Simulation summary

We ran PET-MAD-S 1.6 (machine-learned potential) on Pt2CuAl (Cmmm) and found that its formation energy from the elements is -0.72 eV per atom.

We ran DFT (LDA) on AsCaNa (F4̄3m) and found that its formation energy from the elements is -0.93 eV per atom.

When Mo₆Ta₂W (P3̄1m) is calculated with LAK, the formation energy from the elements is -0.08 eV per atom.

When Al3Ge (Pm-3m) is calculated with vdW-DF2, the formation energy from the elements is 0.17 eV per atom.

We ran DFT-HSE06 on Zr4RuAlC2 (P-6m2) and found that its formation energy from the elements is -0.69 eV per atom.

When AgAuTi₄Zr₆ (I4/mmm) is calculated with r²SCAN+rVV10, the formation energy from the elements is -0.09 eV per atom.

When AgAlTi₆ (P6̄m2) is calculated with MS1 (remark: doubtful: it includes the strain energy of another functional's geometry), the formation energy from the elements is -0.10 eV per atom.

We ran r²SCAN+D3(BJ) on F₆O₂PSb (P1̄) and found that its formation energy from the elements is -2.48 eV per atom.

We ran DFT (LDA) on BaF₆Si (Fm3̄m) (remark: doubtful: it includes the strain energy of another functional's geometry) and found that its formation energy from the elements is -3.70 eV per atom. Measurements on BaF6Si (R-3m) find a formation enthalpy of -2894 kJ/mol (298 K).

We ran DFT-r2SCAN on Lu4PAsBi2 (P2/m) and found that its formation energy from the elements is -1.29 eV per atom.

We ran DFT-r2SCAN on Mg₂SnTi (P4/mmm) and found that its formation energy from the elements is -0.16 eV per atom.

We ran DFT-r2SCAN on Br₅MoORb₂ (I4mm) and found that its formation energy from the elements is -1.62 eV per atom.